Calculated properties

At the r²SCAN+rVV10 level, the AuIn2(111)/PbI2 monolayer junction shows an ideal work of separation (unrelaxed) of 0.294 J/m², an interfacial spacing of 2.899 Å, a work function Φ of the contact of 4.230 eV and a sheet-induced vacuum level shift of -0.117 eV.

At the r²SCAN+rVV10 level, PbTiO3(100) [P4mm] grown on Bi2OS2(001) [P4/nmm] shows an interface separation energy of 1.21 J/m², a shortest distance across the interface of 2.61 Å and a dipole-induced potential shift at the interface of -0.19 eV.

At the r2SCAN meta-GGA level, Ru with B in solid solution (750 K) shows a GB segregation free energy of -1.577 eV, a strongest segregation energy of -2.111 eV and a solute-induced volume change ΔV per solute atom of 8.719 Å^3.

According to r²SCAN+rVV10 with HSE06 band edges, a HfIr3(110) [Pm-3m] contact on AlGaAs2(100) [P-4m2] [zincblende (110)] (remark: this method failed a lab check: a barrier's change between two metals on one substrate) has a Schottky barrier height for electrons of 0.85 eV and a Schottky barrier height for holes of 0.90 eV.

At the r²SCAN+rVV10 level, AlP(110) [F-43m] grown on HfZrO4(001) [P-1] [baddeleyite (001)] shows an interface separation energy of 1.33 J/m², a shortest distance across the interface of 1.77 Å and a dipole-induced potential shift at the interface of -0.12 eV.

At the r2SCAN meta-GGA level, Nb3Sn in contact with Si(001) shows a γ_int of 0.49 J/m².

At the r²SCAN+rVV10 level, AuSn(10-10) [P63/mmc] grown on Hf(0001) [P63/mmc] shows an interface separation energy of 3.05 J/m², a shortest distance across the interface of 2.82 Å and a work function of AuSn minus that of Hf of -0.25 eV.

According to r²SCAN+rVV10, SnS on Sb2Te3 has an adhesion energy of 18.67 meV/Å², an interlayer spacing of 3.374 Å and an interface dipole (ID) of -0.065 eV.

According to HSE06+SOC, the AlN/AlxGa1−xN (x = 0.3125) heterojunction, pseudomorphic on AlN(0001) (remark: this method failed a lab check: barrier for holes) has an Ev(AlN) - Ev(Al0.3125Ga0.6875N) of -0.621 eV.

According to r²SCAN+rVV10, SmSI(0001) [R-3m] grown on MgSe(100) [Fm-3m] has an interface separation energy of 0.24 J/m², a shortest distance across the interface of 3.54 Å and a dipole-induced potential shift at the interface of -0.40 eV.

At the r2SCAN meta-GGA level, the interface between CuZr and SiO2 (remark: a learned potential made the glass) shows an EWF of 3.770 eV and an electrode work function (WF) after interface cleavage of 3.587 eV.

At the r²SCAN+rVV10 level, the Ti(10-11)/PtSe2 monolayer junction (remark: the sheet didn't stay whole) shows an ideal work of separation (unrelaxed) of 5.696 J/m², an interfacial spacing of 1.467 Å, a work function Φ of the contact of 4.236 eV and a sheet-induced vacuum level shift of 0.904 eV.

At the r²SCAN+rVV10 with HSE06 band edges level, Rh(111) bonded to ZnTiO3(0001) shows a Schottky barrier height for electrons of 2.16 eV.

At the r²SCAN+rVV10 with HSE06 band edges level, a NdHg(100) [Pm-3m] contact on Cu2ZnSiTe4(001) [I-42m] (remark: this method failed a lab check: a barrier's change between two metals on one substrate; 4f levels left out) shows a Schottky barrier height for electrons of 0.71 eV and a Schottky barrier height for holes of 0.17 eV.

At the r2SCAN meta-GGA level, ScNiSi on AlN(000-1) shows a γ_int of 1.87 J/m².

At the r2SCAN meta-GGA level, HfRh in contact with AlGaAs2(001) shows a γ_int of 0.57 J/m².